r2SCAN predicts that an O atom (bonded to 2 In and 2 Zn; 3.79 Å from the defect) at an O vacancy (charge 0; the missing O was bonded to 1 In and 3 Zn; nearest metals Zn at 1.5 Å, Zn at 2.0 Å, Zn at 2.4 Å, In at 2.5 Å and Zn at 3.1 Å) in amorphous indium-zinc oxide (1:5 In:Zn) (remark: such values missed their lab check; a learned potential made the glass) has a quadrupole coupling C_Q of ¹⁷O of 2.04 MHz and a field-gradient asymmetry η of 0.81. r2SCAN gives an O atom (bonded to 2 In and 1 Ga; 2.71 Å from the defect) at an O vacancy with one H 3.4 Å away (charge -1; as H on metal; the missing O was bonded to 3 In and 1 Ga; the metals nearest to the vacant site are In at 1.5 Å, In at 2.0 Å, Ga at 2.2 Å, In at 3.3 Å and Ga at 3.6 Å) in amorphous indium-gallium oxide (1:1 In:Ga) (remark: such values missed their lab check; a learned potential made the glass; metals trap two of the electrons, and in HSE06 such forms are almost never as stable as charge +1) a quadrupole coupling C_Q of ¹⁷O of 3.94 MHz and a field-gradient asymmetry η of 0.62. r²SCAN with semicore states predicts that an O atom (bonded to 4 Zn at 1.97 to 2.00 Å) in amorphous InGaZnO_x (In/Ga/Zn molar ratio 1/3/6) (defect-free, quenched sample 7) (remark: such values missed their lab check; a learned potential made the glass) has a quadrupole coupling C_Q of ¹⁷O of 1.72 MHz. r2SCAN gives an O atom (bonded to 3 In; 3.17 Å from the defect) at an O vacancy (charge 0; the missing O was bonded to 2 In and 2 Zn; nearest metals Zn at 1.4 Å, Zn at 1.5 Å, In at 2.4 Å, In at 2.6 Å and Zn at 3.6 Å) in amorphous InGaZnO_x (In/Ga/Zn molar ratio 3/1/1) (remark: such values missed their lab check; a learned potential made the glass) a quadrupole coupling C_Q of ¹⁷O of 5.10 MHz and a field-gradient asymmetry η of 0.72. HSE06 on r²SCAN geometries predicts that an O atom (bonded to 3 In and 1 Zn; 3.48 Å from the defect) at an O vacancy holding one H (charge -1; as H on metal; the missing O was bonded to 1 Ga and 3 Zn; nearest metals Zn at 1.6 Å, Zn at 1.8 Å, Ga at 1.9 Å, Zn at 2.0 Å and In at 3.4 Å) in InGaZnO4 (amorphous) (remark: such values missed their lab check; a learned potential made the glass; metals trap two of the electrons, and in HSE06 such forms are almost never as stable as charge +1) has a quadrupole coupling C_Q of ¹⁷O of -3.28 MHz. LAK on r²SCAN geometries predicts that an O atom (bonded to 1 In and 3 Zn; 2.74 Å from the defect) at an O vacancy holding one H (charge -1; as H on metal; the missing O was bonded to 1 In and 3 Zn; nearest metals In at 1.7 Å, Zn at 1.9 Å, Zn at 2.0 Å, Zn at 2.2 Å and Zn at 3.1 Å) in amorphous indium-zinc oxide (1:3 In:Zn) (remark: such values missed their lab check; a learned potential made the glass; it may ionize in a larger cell; metals trap two of the electrons, and in HSE06 such forms are almost never as stable as charge +1) has a quadrupole coupling C_Q of ¹⁷O of -3.81 MHz. r2SCAN gives an O atom (bonded to 2 Ga and 1 Zn; 2.43 Å from the defect) at interstitial H (charge -1; as H on metal; nearest metals Zn at 1.6 Å, Ga at 1.7 Å, Ga at 3.5 Å, In at 3.5 Å and In at 3.6 Å) in amorphous In-Ga-Zn oxide (In:Ga:Zn = 1:1:2) (remark: such values missed their lab check; a learned potential made the glass; usually not the lowest form at this charge) a quadrupole coupling C_Q of ¹⁷O of 5.49 MHz and a field-gradient asymmetry η of 0.52. r²SCAN with semicore states predicts that an O atom (bonded to 3 Ga at 1.82 to 1.94 Å) in Ga2O3 (amorphous) (defect-free, quenched sample 5) (remark: such values missed their lab check; a learned potential made the glass) has a quadrupole coupling C_Q of ¹⁷O of 5.59 MHz. HSE06 on r²SCAN geometries gives an O atom (bonded to 2 In and 1 Ga; 2.82 Å from the defect) at an O vacancy holding one H (charge -1; as H on metal; the missing O was bonded to 2 In, 1 Ga and 1 Zn; nearest metals In at 1.7 Å, Zn at 2.2 Å, Ga at 2.3 Å, In at 3.1 Å and Ga at 3.4 Å) in amorphous InGaZnO_x (In/Ga/Zn molar ratio 2/3/1) (remark: such values missed their lab check; a learned potential made the glass; it may ionize in a larger cell; metals trap two of the electrons, and in HSE06 such forms are almost never as stable as charge +1; the sign means little, as η is near 1) a quadrupole coupling C_Q of ¹⁷O of 5.17 MHz. LAK on r²SCAN geometries predicts that an O atom (bonded to 3 In and 1 Zn at 1.96 to 2.59 Å) in amorphous indium-zinc oxide (1:2 In:Zn) (defect-free, quenched sample 4) (remark: such values missed their lab check; a learned potential made the glass) has a quadrupole coupling C_Q of ¹⁷O of 2.26 MHz. LAK on r²SCAN geometries predicts that an O atom (bonded to 1 In and 2 Ga; 2.76 Å from the defect) at interstitial H (charge +1; as a hydroxyl; nearest metals Ga at 2.5 Å, In at 2.6 Å, Ga at 2.6 Å, In at 2.7 Å and In at 2.8 Å) in amorphous InGaZnO_x (In/Ga/Zn molar ratio 3/2/1) (remark: such values missed their lab check; a learned potential made the glass) has a quadrupole coupling C_Q of ¹⁷O of 3.60 MHz. LAK on r²SCAN geometries predicts that an O atom (bonded to 1 Ga and 3 Zn; 3.57 Å from the defect) at an O vacancy with one H 2.7 Å away (charge -1; as H on metal; the missing O was bonded to 1 In and 3 Zn; the metals nearest to the vacant site are Zn at 1.6 Å, Zn at 1.8 Å, In at 2.0 Å, Zn at 2.2 Å and Zn at 3.1 Å) in amorphous InGaZnO_x (In/Ga/Zn molar ratio 5/1/6) (remark: such values missed their lab check; a learned potential made the glass; it may ionize in a larger cell; metals trap two of the electrons, and in HSE06 such forms are almost never as stable as charge +1) has a quadrupole coupling C_Q of ¹⁷O of -3.79 MHz. LAK on r²SCAN geometries predicts that an O atom (bonded to 1 Ga and 2 Zn; 3.37 Å from the defect) at an O vacancy holding one H (charge +1; as H on metal; the missing O was bonded to 1 Ga and 3 Zn; nearest metals Ga at 1.9 Å, Zn at 2.0 Å, Zn at 2.5 Å, Zn at 2.6 Å and Zn at 3.5 Å) in amorphous gallium-zinc oxide (1:2 Ga:Zn) (remark: such values missed their lab check; a learned potential made the glass) has a quadrupole coupling C_Q of ¹⁷O of 5.24 MHz. HSE06 on r²SCAN geometries gives an O atom (bonded to 3 Ga; 2.70 Å from the defect) at an O vacancy holding one H (charge +1; as H on metal; the missing O was bonded to 1 In and 3 Ga; nearest metals Ga at 1.9 Å, Ga at 1.9 Å, Ga at 2.4 Å, In at 2.7 Å and Ga at 3.2 Å) in amorphous indium-gallium oxide (1:2 In:Ga) (remark: such values missed their lab check; a learned potential made the glass) a quadrupole coupling C_Q of ¹⁷O of 6.37 MHz. HSE06 on r²SCAN geometries gives an O atom (bonded to 3 In; 3.49 Å from the defect) at two interstitial H from a split H2 (charge 0; as one H on metal and a hydroxyl; the metals nearest to either H are In at 1.9 Å, In at 2.1 Å, In at 2.6 Å, In at 2.6 Å and In at 3.1 Å) in In2O3 (amorphous) (remark: such values missed their lab check; a learned potential made the glass; includes a lasting rearrangement of the glass) a quadrupole coupling C_Q of ¹⁷O of 1.89 MHz. LAK on r²SCAN geometries gives an O atom (bonded to 3 In at 2.00 to 2.19 Å) in amorphous indium-gallium oxide (2:1 In:Ga) (defect-free, quenched sample 8) (remark: such values missed their lab check; a learned potential made the glass) a quadrupole coupling C_Q of ¹⁷O of 4.22 MHz. HSE06 on r²SCAN geometries predicts that an O atom (bonded to 3 Ga; to 2 Ga and 1 Zn without the defect; 1.71 Å from the defect) at interstitial H (charge -1; as a hydroxyl; nearest metals Ga at 2.4 Å, Ga at 2.4 Å, Ga at 2.6 Å, Ga at 2.9 Å and Ga at 3.0 Å) in amorphous gallium-zinc oxide (2:1 Ga:Zn) (remark: such values missed their lab check; a learned potential made the glass; metals trap two of the electrons; includes a lasting rearrangement of the glass) has a quadrupole coupling C_Q of ¹⁷O of 3.26 MHz. LAK on r²SCAN geometries predicts that an O atom (bonded to 3 In; to 4 In without the defect; 2.76 Å from the defect) at an O vacancy holding one H (charge +1; as H on metal; the missing O was bonded to 3 In; nearest metals In at 1.7 Å, In at 2.0 Å, In at 3.3 Å, Zn at 3.5 Å and In at 3.6 Å) in amorphous indium-zinc oxide (2:1 In:Zn) (remark: such values missed their lab check; a learned potential made the glass; includes a lasting rearrangement of the glass) has a quadrupole coupling C_Q of ¹⁷O of 4.35 MHz. r²SCAN with semicore states gives an O atom (bonded to 1 In and 2 Ga at 1.84 to 2.19 Å) in amorphous indium-gallium oxide (1:5 In:Ga) (defect-free, quenched sample 4) (remark: such values missed their lab check; a learned potential made the glass) a quadrupole coupling C_Q of ¹⁷O of 6.44 MHz. r2SCAN predicts that an O atom (bonded to 1 In, 1 Ga and 2 Zn; 2.52 Å from the defect) at an O vacancy (charge +2; the missing O was bonded to 2 In and 1 Zn; nearest metals Zn at 2.2 Å, In at 2.6 Å, In at 2.6 Å, Zn at 2.9 Å and In at 3.1 Å) in amorphous InGaZnO_x (In/Ga/Zn molar ratio 3/1/2) (remark: such values missed their lab check; a learned potential made the glass) has a quadrupole coupling C_Q of ¹⁷O of 3.78 MHz and a field-gradient asymmetry η of 0.85. r2SCAN gives an O atom (of a hydroxyl; neighbours Zn at 2.03 Å (which has 4 O), Zn at 2.07 Å (5 O), Zn at 2.24 Å (4 O); H at 0.993 Å; 0.99 Å from the defect) at interstitial H (charge -1; as a hydroxyl; nearest metals Zn at 2.2 Å, Zn at 2.3 Å, Zn at 2.3 Å, Zn at 2.4 Å and Zn at 2.5 Å) in amorphous gallium-zinc oxide (1:5 Ga:Zn) (remark: such values missed their lab check; a learned potential made the glass; it may ionize in a larger cell; metals trap two of the electrons, and in HSE06 such forms are almost never as stable as charge +1) a quadrupole coupling C_Q of ¹⁷O of -5.06 MHz and a field-gradient asymmetry η of 0.47. LAK on r²SCAN geometries predicts that an O atom (bonded to 2 Ga and 2 Zn; 3.38 Å from the defect) at interstitial H (charge +1; as a hydroxyl; nearest metals Ga at 2.4 Å, Ga at 2.8 Å, Ga at 2.8 Å, Zn at 2.8 Å and Ga at 2.9 Å) in amorphous InGaZnO_x (In/Ga/Zn molar ratio 1/2/1) (remark: such values missed their lab check; a learned potential made the glass; includes a lasting rearrangement of the glass) has a quadrupole coupling C_Q of ¹⁷O of 2.13 MHz. r2SCAN gives an O atom (bonded to 2 In, 1 Ga and 1 Zn; 3.00 Å from the defect) at an O vacancy holding one H (charge +1; as H on metal; the missing O was bonded to 1 In, 2 Ga and 1 Zn; nearest metals Ga at 1.8 Å, In at 2.3 Å, Ga at 2.8 Å, Zn at 2.9 Å and Zn at 3.2 Å) in amorphous InGaZnO_x (In/Ga/Zn molar ratio 1/4/1) (remark: such values missed their lab check; a learned potential made the glass) a quadrupole coupling C_Q of ¹⁷O of 1.28 MHz and a field-gradient asymmetry η of 0.54. r2SCAN predicts that an O atom (bonded to 1 Ga and 2 Zn; to 1 Ga and 3 Zn without the defect; 3.22 Å from the defect) at an O vacancy holding two H (charge +2; as one H on metal and a hydroxyl; the missing O was bonded to 1 In, 1 Ga and 1 Zn; nearest metals Ga at 1.7 Å, In at 2.3 Å, Zn at 2.4 Å, In at 3.3 Å and Zn at 3.4 Å) in amorphous In-Ga-Zn oxide (In:Ga:Zn = 2:1:2) (remark: such values missed their lab check; a learned potential made the glass) has a quadrupole coupling C_Q of ¹⁷O of -4.30 MHz and a field-gradient asymmetry η of 0.83. LAK on r²SCAN geometries predicts that an O atom (bonded to 1 In and 3 Zn; 3.19 Å from the defect) at an O vacancy holding one H (charge +1; as H on metal; the missing O was bonded to 3 In and 1 Zn; nearest metals Zn at 1.8 Å, In at 2.2 Å, In at 2.3 Å, In at 2.8 Å and In at 2.9 Å) in amorphous indium-zinc oxide (1:1 In:Zn) (remark: such values missed their lab check; a learned potential made the glass) has a quadrupole coupling C_Q of ¹⁷O of -1.23 MHz. r2SCAN predicts that an O atom (bonded to 3 In; to 3 In and 1 Zn without the defect; 2.60 Å from the defect) at an O vacancy (charge +2; the missing O was bonded to 3 In and 1 Ga; nearest metals In at 2.2 Å, In at 2.3 Å, In at 2.5 Å, Ga at 2.6 Å and Ga at 3.1 Å) in amorphous InGaZnO_x (In/Ga/Zn molar ratio 2/1/3) (remark: such values missed their lab check; a learned potential made the glass) has a quadrupole coupling C_Q of ¹⁷O of 4.67 MHz and a field-gradient asymmetry η of 0.56. r²SCAN with semicore states predicts that an O atom (bonded to 2 In and 1 Zn at 1.93 to 2.13 Å) in amorphous indium-zinc oxide (5:1 In:Zn) (defect-free, quenched sample 5) (remark: such values missed their lab check; a learned potential made the glass) has a quadrupole coupling C_Q of ¹⁷O of 5.17 MHz. r2SCAN predicts that an O atom (bonded to 1 Ga and 3 Zn; to 1 Ga and 2 Zn without the defect; 2.97 Å from the defect) at interstitial H (charge -1; as a hydroxyl; nearest metals Zn at 2.4 Å, Zn at 2.4 Å, Zn at 2.6 Å, Zn at 2.7 Å and Zn at 3.2 Å) in amorphous gallium-zinc oxide (1:1 Ga:Zn) (remark: such values missed their lab check; a learned potential made the glass; metals trap two of the electrons; includes a lasting rearrangement of the glass) has a quadrupole coupling C_Q of ¹⁷O of -2.00 MHz and a field-gradient asymmetry η of 0.49. HSE06 on r²SCAN geometries predicts that an O atom (bonded to 2 In and 1 Ga; 4.00 Å from the defect) at an O vacancy holding one H (charge -1; as H on metal; the missing O was bonded to 4 In; nearest metals In at 1.9 Å, In at 1.9 Å, In at 2.2 Å, In at 2.7 Å and In at 3.9 Å) in amorphous InGaZnO_x (In/Ga/Zn molar ratio 4/1/1) (remark: such values missed their lab check; a learned potential made the glass; it may ionize in a larger cell; metals trap two of the electrons, and in HSE06 such forms are almost never as stable as charge +1) has a quadrupole coupling C_Q of ¹⁷O of 3.32 MHz. LAK on r²SCAN geometries gives an O atom (bonded to 4 In at 2.15 to 2.29 Å) in amorphous InGaZnO_x (In/Ga/Zn molar ratio 10/1/1) (defect-free, quenched sample 5) (remark: such values missed their lab check; a learned potential made the glass) a quadrupole coupling C_Q of ¹⁷O of -2.48 MHz.